Computed values

## pristine copper (111) substrate, surface Cu atom (bonded to 9 Cu, and to C of the adsorbate; 0.1 Å above the adsorbate-free surface's top heavy atom; one of 2 alike) beside intact adsorbed CoCp(CO)2, at a coverage of 1.14/nm²
r²SCAN+rVV10 results
Cu-Cu bond length (min): 2.51 Å
maximum Cu–Cu bond length: 2.60 Å
Cu–C(ads) bond length: 2.03 Å